First-principles data

orthorhombic Ag3 Au3 Nb1 S8 Ta1 (C222, #21); r2SCAN; avg. distance from Au to its 4 NNs: 2.506 Å
orthorhombic Ag1 Au1 Cu1 Te4 V1 (P222, #16); HSE06; avg. distance from Au to its 4 NNs: 2.698 Å